DFT results

Q: What does PBEsol on HSE06 geometries give for a defect pair of a substitutional Fe impurity at the Ga site and a substitutional Cd impurity at the Ga site in gallium mononitride (GaN) (charge -1, spin 5/2, about Cs symmetry, nucleus: N with 1 Fe at 1.90 Å, 2 Ga at 1.90 Å and 1 Cd at 2.19 Å, 1.9 Å from the atom with the most spin)?
A: The a_iso(¹⁴N) is 5.47 MHz, the nitrogen-14 anisotropic hyperfine parameter (A∥ − a)/2 is 0.72 MHz, the ¹⁴N quadrupole coupling constant e²qQ/h is 0.60 MHz and the N↑ − N↓ in the atom's Voronoi cell is 0.267 electrons.

Task: estimate the r²SCAN ΔSCF result for a Zn atom (neighbours O at 1.89, 1.92, 2.01 and 2.04 Å; nearest metal Zn at 3.01 Å; 2.33 Å from the defect) at interstitial H (charge +1; as a hydroxyl; nearest metals Zn at 2.3 Å, Zn at 2.4 Å, Ga at 2.5 Å, Zn at 2.5 Å and Zn at 2.5 Å) in amorphous Ga-Zn oxide (Ga:Zn = 1:2) (remark: not checked against measurements; a learned potential made the glass; without the cell's charged background, about 0.2 eV higher per unit of positive charge).
Answer: zinc 2p core-level binding energy minus its mean value in the film without defects 0.24 eV

Q: What does HSE give for Si on Hf's site next to interstitial O in HfO2 (Pca21) (charge +1, spin 1/2, about C1 symmetry, nucleus: O with 3 Hf at 1.99 to 2.07 Å, 2.38 Å from the atom with the most spin) (remark: the electron may be partly the host's own)?
A: The ¹⁷O A_iso is -7.61 MHz, the anisotropic part b of the ¹⁷O hyperfine interaction (A∥ = a_iso + 2b) is -5.83 MHz, the ¹⁷O nuclear quadrupole coupling e²Qq/h is -1.11 MHz, the EFG asymmetry (Vxx − Vyy)/Vzz is 0.59, the N↑ − N↓ in the atom's Voronoi cell is 0.032 electrons and the l = 0 projected spin population in the atom's PAW sphere is 0.001 electrons.

Task: estimate the RPBE//r²SCAN+rVV10 result for (111)-oriented bixbyite Y2O3 with 4.6 oxygen atoms per nm² of its clean surface exchanged for bromine at 2 Br per O (A = 1.94 nm² per surface cell) (remark: a rebuilt layer, which a real surface needn't reach).
Answer: ΔV_vac relative to the unmodified surface, referenced to the bulk-like potential in the slab interior 1.47 eV

Task: estimate the r²SCAN molecular dynamics result for one impact of a neutral 25 eV Ar atom on bare amorphous InGaZnO4 (θ = 0° from the surface normal, impact parameter b = 1.57 Å (Ga, depth 1.9 Å) and 1.76 Å (O, depth 2.2 Å), T_slab = 0 K, depth = 0 at the topmost host atom, negative above) (remark: one trajectory, not a mean; a learned potential made the glass).
Answer: substrate kinetic energy Ek at 31.7 fs 1.10 eV, substrate kinetic energy Ek at 38.5 fs 2.01 eV, substrate kinetic energy Ek at 60.5 fs 5.63 eV, substrate kinetic energy Ek at 100.4 fs 8.11 eV, substrate kinetic energy Ek at 155.4 fs 8.86 eV and substrate kinetic energy Ek at 255.9 fs 8.09 eV

Q: What does r²SCAN give for an O atom (neighbours In at 2.02 Å (which has 5 O), In at 2.16 Å (5 O), In at 2.24 Å (4 O); 3.88 Å from the defect) at an O vacancy holding one H (charge -1; as H on metal; the missing O was bonded to 3 In and 1 Ga; nearest metals Ga at 1.8 Å, In at 2.2 Å, In at 2.4 Å, In at 2.5 Å and Ga at 3.4 Å) in amorphous indium gallium zinc oxide with an atomic ratio of In:Ga:Zn = 2:1:2 (remark: not checked against measurements; a learned potential made the glass; it may ionize in a larger cell; metals trap two of the electrons, and in HSE06 such forms are almost never as stable as charge +1; without the cell's charged background, about 0.2 eV higher per unit of positive charge; with the core hole its sign may differ)?
A: The initial-state O 1s core-level shift (CLS) from the mean O binding energy in the defect-free film is -0.53 eV and the O 1s BE shift (initial state only, same atom, defective minus pristine) is -0.53 eV.

Q: What does r²SCAN give for an O atom (bonded to 2 In, 1 Ga and 1 Zn; to 1 In, 1 Ga and 1 Zn without the defect; 2.92 Å from the defect) at an O vacancy holding two H (charge 0; as two H on metals; the missing O was bonded to 1 In, 1 Ga and 1 Zn; nearest metals Ga at 1.8 Å, Zn at 1.9 Å, In at 2.2 Å, Ga at 3.2 Å and Ga at 3.5 Å) in amorphous indium gallium zinc oxide with an atomic ratio of In:Ga:Zn = 3:2:1 (remark: such values missed their lab check; a learned potential made the glass; the sign means little, as η is near 1)?
A: The ¹⁷O quadrupole coupling C_Q (eQV_zz/h) is 3.47 MHz and the electric-field-gradient (EFG) asymmetry η is 0.92.

Task: estimate the RPBE//r²SCAN+rVV10 result for the reaction Mg(CNCH3)* + 2 Cl* → Mg vacancy + MgCl2(CNCH3)(g) at a top Mg atom (originally bonded to 5 Cl) on MgCl2(10-14) slab (A = 1.56 nm² per surface cell) (remark: not checked against measurements).
Answer: etch product desorption energy 1.62 eV

Q: What does HSE give for a defect pair of a Si-site vacancy and a substitutional P impurity at the Si site in hafnium(IV) silicate (HfSiO4) (I4_1/amd) (charge 0, spin 1/2, about C1 symmetry, nucleus: O with 2 Hf at 1.94 to 1.97 Å, 2.5 Å from the atom with the most spin) (remark: the sign means little, as η is near 1)?
A: The ¹⁷O nuclear quadrupole coupling e²Qq/h is -0.78 MHz and the EFG asymmetry (Vxx − Vyy)/Vzz is 0.99.

Q: What does r²SCAN + transition-state theory give for H interstitial in amorphous In-Ga-Zn-O (In:Ga:Zn = 10:1:1) (sample #5, 177 atoms) (remark: a learned potential made the glass; the activation energy is too high, to judge by measurements)?
A: The defect diffusivity at 100 °C in charge state +1, as log10(D in cm²/s) is -16.3, the defect diffusivity at 200 °C in charge state +1, as log10(D in cm²/s) is -13.1, the defect diffusivity at 300 °C in charge state +1, as log10(D in cm²/s) is -11.1 and the defect diffusivity at 400 °C in charge state +1, as log10(D in cm²/s) is -9.7.

Task: estimate the r²SCAN result for a Ga atom (bonded to 4 O; 1.56 Å from the defect) at an O vacancy (charge +2; the missing O was bonded to 3 Ga; nearest metals Ga at 1.6 Å, Ga at 2.2 Å, Ga at 2.6 Å, Ga at 3.3 Å and Ga at 3.4 Å) in amorphous Ga-Zn oxide (Ga:Zn = 5:1) (remark: such values missed their lab check; a learned potential made the glass; includes a lasting rearrangement of the glass).
Answer: ⁷¹Ga NMR quadrupolar coupling parameter C_Q 20.1 MHz and electric-field-gradient (EFG) asymmetry η 0.80

Q: What does GGA-PBEsol give for the band of the O-H stretch of hydrogen-bonded OH bonded to Ge (one mode per cell) at the reacting site after the step Ge-O-H* + HfCl4 → Ge-O-HfCl3* + HCl (earlier: GeCl4 binds at O-H and loses Cl as HCl, then H2O replaces the grafted group's Cl with OH, releasing HCl (three times)) on alpha-cristobalite SiO2 (101) surface carrying 4.9 × 10¹⁴ single silanols/cm² (A_cell = 1.6 nm²) (remark: the product may have lower forms)?
A: The average length of the stretching bonds is 1.013 Å.

Q: What does RPBE at r²SCAN's lattice give for a substitutional Si impurity at the P site in indium monophosphide (InP) (charge -1, Td symmetry, local vibrational mode: the only one, 3-fold degenerate)?
A: The ω_harm (64-site cell, 1 k-point) is 367 cm^-1.

Task: estimate the transition-state theory on r²SCAN+rVV10 result for the reaction CH3* + H* → CH2* + H2(g) (elimination from an adsorbed fragment; the group's H leaves with the other site's H) at two neighbouring atoms of a step's edge (C-CH3 and C-H) on otherwise H-terminated 4H-SiC(0001) with bilayer steps (lateral cell area of 2.62 nm²) (remark: not checked against measurements; a lower path may exist; the saddle may be that of another motion).
Answer: log10 k (k in s⁻¹) at 1100 °C 1.2, log10 k (k in s⁻¹) at 1350 °C 3.5 and log10 k (k in s⁻¹) at 1600 °C 5.2

Q: What does HSE06 ΔSCF on r²SCAN geometries give for an In atom (neighbours O at 2.06, 2.07, 2.07, 2.09 and 2.43 Å; nearest metal Ga at 2.94 Å; 2.76 Å from the defect) at interstitial H (charge +1; as a hydroxyl; nearest metals In at 2.5 Å, In at 2.6 Å, In at 2.8 Å, In at 2.9 Å and Ga at 3.1 Å) in amorphous In-Ga-Zn oxide (In:Ga:Zn = 2:3:1) (remark: not checked against measurements; a learned potential made the glass; without the cell's charged background, about 0.2 eV higher per unit of positive charge)?
A: The indium 3d core-level binding energy minus its mean value in the film without defects is 0.17 eV.

Task: estimate the RPBE//rev-vdW-DF2 result for HCHO adsorbed on the Ru(0001) surface with 1.9 preadsorbed EtCp ligands per nm² (lateral cell area: 1.59 nm²) (remark: the same calculation in rev-vdW-DF2 missed its lab check on clean surfaces; the clean surface's cell may differ in width).
Answer: coverage-induced change in adsorption energy from the clean surface (positive if weaker) 0.34 eV